compound; symmetry; functional; remark; E_form [eV/atom]
KZn4As3; P4/mmm; HSE06; -; -0.39
cubic In2Pd6B; Fm-3m; HSE06; doubtful: it includes the strain energy of another functional's geometry; -0.68
tetragonal YAsSb; P4/nmm; PET-OMat-S (machine-learned potential); -; -0.78
tetragonal Rh2CoAl4; P4/mmm; rev-vdW-DF2; -; -0.77
GeZrO3; Pm-3m; PBEsol; -; -2.11
monoclinic ZnTiGeO5; C2/c; PBEsol; -; -2.15
rhombohedral In2Ga5P6Sb; R3m; PBEsol; -; -0.26
tetragonal Ag7Al; I4/mmm; revTPSS; doubtful: it includes the strain energy of another functional's geometry; -0.04